Computed values

HSE06 on r2SCAN geometries predicts that the 24 In atoms in amorphous 2:3:1 indium-gallium-zinc oxide (undefected host, quenched structure no. 6) (remark: such values missed their lab check, which had only other elements; a learned potential made the glass) has an average absolute nuclear quadrupole coupling constant C_Q of ¹¹⁵In across all sites of 232 MHz, a mean absolute value of C_Q (e²qQ/h) for ¹¹⁵In in the 10 InO5 polyhedra of 271 MHz and a mean absolute value of C_Q (e²qQ/h) for ¹¹⁵In in the 13 InO6 polyhedra of 203 MHz.